Computed values

ZrMn₂ Laves phase, spins ferromagnetic by LDA -> density of states within about 0.4 eV of the Fermi energy 1.388 states/eV per atom, largest on-site spin moment 0.000 μ_B
MoReSe₄, two-dimensional crystal by GGA-PBE -> density of states within about 0.2 eV of the Fermi energy 0.424 states/eV per atom
trigonal ordered Mg₀.₂₅Zn₀.₇₅O (P3m1), -0.5% biaxial strain in the (0001) plane by PET-MAD-S 1.6 (machine-learned potential) -> strain-induced change in total energy 0.407 meV/atom, direction-averaged in-plane stress σip (positive for tension) -1.111 GPa
tetragonal Ge₂PbSiN₄ (I4̄) by PET-OMAD-S (machine-learned potential) -> V/N 13.3 A^3/atom
tetragonal Hf₂Ni₂Al (P4/mbm) by GGA-PBEsol -> density of states within about 0.2 eV of the Fermi energy 0.663 states/eV per atom
rock-salt RbBr by GW (G0W0@PBE) -> calculated bandgap 7.00 eV; vs lab value: band gap = 7.4 eV (rocksalt)
rhombohedral ZnCdGaAl₃O₈ (R3m), -1.5% biaxial strain in the (0001) plane by MACE-MPA-0 (machine-learned potential) (remark: without LO-TO splitting) -> highest phonon wavenumber at q = 0 (without LO–TO splitting) 779 cm⁻¹
TaW3Si3Ge (Pmm2), -2.4% biaxial strain in the (100) plane by GGA-PBEsol -> length of lattice vector a 2.809 Å, b-axis length 4.727 Å, c 8.832 Å, calculated density 12.59 g/cc, avg. NN distance rNN 2.581 Å, shortest Ta nearest-neighbour distance 2.641 Å